With r2SCAN+rVV10, we obtain for neutral Ru on the Co site in MnRuCoGa (F-43m, cubic) (32-atom simulation cell, with respect to the elemental phases) (remark: doubtful) an E_form of -0.49 eV. Calculations on a neutral C vacancy defect in Nb4ZnSnC2 (P-6m2, hexagonal) (32-atom simulation cell, with respect to the elemental phases) with PET-OMAD-S (machine-learned potential) yield an E_form of 2.58 eV. With r²SCAN, we obtain for a neutral Co vacancy defect (site 2 of 5) in LaHfCo10 (Pmmm, orthorhombic) (24-atom simulation cell, with respect to the elemental phases) an E_form of 1.23 eV. With LDA, we obtain for a neutral In-on-Sb antisite in In2AsSb (Pmc21) (32-atom cell, from the pure elements) (remark: doubtful: it includes the strain energy of another functional's geometry) an E_form of 1.42 eV. With r²SCAN, we obtain for a neutral Pt vacancy defect in Rb2PtH4 (P42/mnm, tetragonal) (56-atom simulation cell, with respect to the elemental phases) an E_form of 3.12 eV. Calculations on a neutral Y vacancy defect in YRh2NiSi2 (Imma, orthorhombic) (36-atom simulation cell, with respect to the elemental phases) with HSE06 (remark: doubtful: it includes the strain energy of another functional's geometry) yield an E_form of 3.91 eV. With PET-OMAD-S (machine-learned potential), we obtain for a neutral In-on-Au antisite in AuAg2In (P-3m1) (36-atom cell, from the pure elements) an E_form of -0.52 eV. Calculations on a neutral Si vacancy defect (site 4 of 5) in GeSi5 (P-6m2, hexagonal) (Ge-rich limit, 48-atom supercell) with mBEEF (remark: doubtful: it includes the strain energy of another functional's geometry) yield an E_form of 3.14 eV. With PET-OMat-S (machine-learned potential), we obtain for a neutral Pb interstitial in PbSnSSe (P21/m, monoclinic) (32-atom simulation cell, with respect to the elemental phases) an E_form of 2.12 eV. With HSE06, we obtain for a neutral Sb interstitial in ordered AlP0.6Sb0.4 (Imm2, orthorhombic) (50-atom simulation cell, with respect to the elemental phases) (remark: doubtful: it includes the strain energy of another functional's geometry) an E_form of 4.14 eV. With r²SCAN, we obtain for a neutral Pd vacancy (10-fold site) in MnPd5Bi (P4/mmm) (28-atom cell, from the pure elements) an E_form of 1.16 eV. With SevenNet-l3i5+D3(BJ) (machine-learned potential), we obtain for a neutral Cs interstitial in Cs2SiH6 (P-3m1, trigonal) (54-atom simulation cell, with respect to the elemental phases) an E_form of 1.06 eV. With r2SCAN-L, we obtain for a neutral Hf vacancy defect in V2HfTa2C5 (R3m, rhombohedral) (40-atom simulation cell, with respect to the elemental phases) (remark: doubtful: it includes the strain energy of another functional's geometry) an E_form of 5.56 eV. With r²SCAN, we obtain for a neutral C interstitial in Ca3Cu4 (R-3) (28-atom cell, Cu-rich) (remark: doubtful: it includes the strain energy of another functional's geometry) an E_form of 1.08 eV. With AM05, we obtain for a neutral Ca vacancy defect in CaZn2AlSi (I-4m2, tetragonal) (25-atom simulation cell, with respect to the elemental phases) (remark: doubtful: it includes the strain energy of another functional's geometry) an E_form of 2.90 eV. With HSE06, we obtain for neutral Ga on the Y site in Y2Ir4GaGe3 (P-4m2, tetragonal) (30-atom simulation cell, with respect to the elemental phases) (remark: doubtful: it includes the strain energy of another functional's geometry) an E_form of 3.64 eV. With GGA-PBEsol, we obtain for a neutral Ta interstitial in HfTa3C2 (P63/mmc, hexagonal) (48-atom simulation cell, with respect to the elemental phases) an E_form of 6.25 eV. Calculations on a neutral Se vacancy defect in TaMo3S7Se (P3m1, trigonal) (48-atom simulation cell, with respect to the elemental phases) with rVV10 yield an E_form of 2.54 eV. With HSE06, we obtain for a neutral Sr vacancy defect in SrNiSnGe2 (I4mm, tetragonal) (25-atom simulation cell, with respect to the elemental phases) (remark: doubtful: it includes the strain energy of another functional's geometry) an E_form of 2.81 eV. Calculations on a neutral Y vacancy defect (next to 2 Pt and 14 Zn) in Y3Pt2Zn9 (C2/m, monoclinic) (28-atom simulation cell, with respect to the elemental phases) with PET-OMat-S (machine-learned potential) yield an E_form of 2.99 eV. With r2SCAN+D3(BJ)-ATM, we obtain for neutral Cu on the Bi site in BaCuBiTe3 (P-1, triclinic) (36-atom simulation cell, with respect to the elemental phases) (remark: doubtful: it includes the strain energy of another functional's geometry) an E_form of 1.47 eV. Calculations on a neutral Ge interstitial in Sc3Ge4 (Cmcm) (42-atom cell, Ge-rich) with GGA-PBEsol yield an E_form of 1.62 eV. Calculations on a neutral Pt vacancy defect in ordered W0.5Mo0.5Pt (P4/mmm, tetragonal) (32-atom simulation cell, with respect to the elemental phases) with r2SCAN+SOC (remark: doubtful: it includes the strain energy of another functional's geometry) yield an E_form of 2.87 eV. With LDA, we obtain for a neutral La vacancy defect (site 1 of 2) in CaLa4Te5 (I4/mmm, tetragonal) (50-atom simulation cell, with respect to the elemental phases) (remark: doubtful: it includes the strain energy of another functional's geometry) an E_form of 1.82 eV. With HSE06, we obtain for a neutral interstitial H atom in TiHf2NbC4 (P2/m, monoclinic) (32-atom simulation cell, with respect to the elemental phases) (remark: doubtful: it includes the strain energy of another functional's geometry) an E_form of 1.25 eV. Calculations on neutral Zn on the Mg site in MgCdZnO3 (P-4m2, tetragonal) (48-atom simulation cell, with respect to the elemental phases) with vdW-DF-C09 (remark: doubtful: it includes the strain energy of another functional's geometry) yield an E_form of 2.37 eV. With SG4, we obtain for a neutral Ag vacancy defect (5-fold site) in Ba2MgAg3Sn4 (P-4m2, tetragonal) (30-atom simulation cell, with respect to the elemental phases) (remark: doubtful: it includes the strain energy of another functional's geometry) an E_form of 1.02 eV. Calculations on a neutral interstitial H atom in CsSnGaF6 (P1, triclinic) (27-atom simulation cell, with respect to the elemental phases) with LDA (remark: doubtful: it includes the strain energy of another functional's geometry) yield an E_form of 1.56 eV. Calculations on a neutral interstitial H atom in Ga6NP2As3 (C2, monoclinic) (36-atom simulation cell, with respect to the elemental phases) with r2SCAN+D3(BJ)-ATM+SOC (remark: doubtful: it includes the strain energy of another functional's geometry) yield an E_form of 0.77 eV. Calculations on a neutral N vacancy defect (site 3 of 5) in Nb5WCN5 (Cm, monoclinic) (36-atom simulation cell, with respect to the elemental phases) with HSE06 (remark: doubtful: it includes the strain energy of another functional's geometry) yield an E_form of 2.96 eV. With HSE06, we obtain for a neutral Cu vacancy in Ni2Cu3Al3 (P-62m) (24-atom cell, from the pure elements) (remark: doubtful: it includes the strain energy of another functional's geometry) an E_form of 1.08 eV. With HSE06, we obtain for a neutral H interstitial in Fe8Al (I4/mmm) (27-atom cell, Al-rich) (remark: doubtful: it includes the strain energy of another functional's geometry) an E_form of 0.19 eV.